DFT results

r2SCAN predicts that a sheet of NbS2 (two layers, turned 180°, S over a hollow) has a workfunction of 6.24 eV.